r2SCAN+rVV10 predicts that β-B₂O₃(310) (space group Cmc2₁, no. 36) has a surface energy of 1.08 J/m². In the lab, B2O3 (phase not stated) shows a mean surface energy of 0.096 J/m² (solid).
r2SCAN+rVV10 gives NiS₂(010) (space group Pnnm, no. 58) a surface energy of 0.83 J/m².
r2SCAN predicts that the (110) surface of Mn4Ge (space group I4/m) has a surface energy of 1.64 J/m².
r2SCAN predicts that the (332) surface of Zr3WN6 (space group Ia-3) has a surface energy of 1.33 J/m².
r2SCAN predicts that Nb₁₀V₁₄InSn₇H₂(201) (space group Cmmm, no. 65) has a surface energy of 1.88 J/m².
r2SCAN+U predicts that BaYCuFeO₅(103) (space group P4mm, no. 99) (remark: may be polar) has a surface energy of 1.07 J/m².
r2SCAN+rVV10 gives BO(120) (space group Pnnm, no. 58) a surface energy of 0.30 J/m².
r2SCAN predicts that the (10-14) surface of Cr4InGeC2 (space group P63/mmc) has a surface energy of 1.61 J/m².
r2SCAN gives tetragonal BaTiO₃(110) (space group P4mm, no. 99) a surface energy of 1.15 J/m².
r2SCAN predicts that TiNi₉Si₂(112) (space group P4/mmm, no. 123) (treated as non-magnetic) has a surface energy of 2.40 J/m².
r2SCAN+rVV10 gives Ra₂Ba₄Au₃Sb₃(011̄1) (space group P3̄m1, no. 164) a surface energy of 0.56 J/m².
r2SCAN predicts that hexagonal Mn₃Ge(112̄0) (space group P6₃/mmc, no. 194) has a surface energy of 1.47 J/m².
r2SCAN predicts that the (101) surface of CrRuP (space group Pnma) has a surface energy of 1.92 J/m².
r2SCAN gives SrPtH₃(110) (space group Pm3̄m, no. 221) a surface energy of 0.50 J/m².
r2SCAN+rVV10 predicts that the (031) surface of NaLaAu2As2 (space group Pnnm) has a surface energy of 0.85 J/m².
r2SCAN gives Mn₆AlGe(100) (space group P4/mmm, no. 123) a surface energy of 1.79 J/m².
r2SCAN gives the (211) surface of TaNb4Mn4P4 (space group I4/m) a surface energy of 2.11 J/m².
PBEsol predicts that FeCo₃Ni₃B₃(112̄0) (space group P6₃mc, no. 186) has a surface energy of 2.88 J/m².
r2SCAN+rVV10 gives the (100) surface of FeTe2 (space group C2/m) a surface energy of 0.54 J/m².
r2SCAN+rVV10 predicts that BeBr₂(302) (space group Pbcm, no. 57) has a surface energy of 0.24 J/m².
r2SCAN gives Mn₂CuIn(100) (space group F4̄3m, no. 216) a surface energy of 1.23 J/m².
r2SCAN gives B20 FeGe(201) (space group P2₁3, no. 198) a surface energy of 1.17 J/m².
r2SCAN predicts that the (40-41) surface of R8 Ge (space group R-3) has a surface energy of 0.84 J/m². Measurements on Ge (Fd-3m) find a surface energy of 1.06 J/m² ({111} implied).
r2SCAN+rVV10 predicts that CsMoO₃F(110) (space group P4̄2₁m, no. 113) has a surface energy of 0.53 J/m².
r2SCAN gives Fe₄NiPd₃(100) (space group I4/mmm, no. 139) a surface energy of 2.04 J/m².
r2SCAN+rVV10 predicts that the (20-23) surface of CaAuBi (space group P63/mmc) (remark: perhaps lowered by a distortion) has a surface energy of 0.65 J/m².
r2SCAN gives BeAl₂SiN₄(230) (space group Pc, no. 7) (remark: may be polar) a surface energy of 2.34 J/m².
r2SCAN gives CoB(101̄4) (space group R3̄m, no. 166) (treated as non-magnetic) a surface energy of 2.26 J/m².
r2SCAN predicts that Cs₂ZnGe₄S₁₀(112) (space group I4̄, no. 82) (remark: perhaps lowered by a distortion) has a surface energy of 0.21 J/m².
r2SCAN gives Hf₃Cr₃Si₃H₂(001) (space group Pmmn, no. 59) a surface energy of 1.78 J/m².
r2SCAN gives Ba₂Sr₂MnFeTaWO₁₂(21̄1̄3) (space group R3, no. 146) a surface energy of 1.05 J/m².
r2SCAN predicts that the (312) surface of Mn2Be (space group I4/mcm) has a surface energy of 2.24 J/m².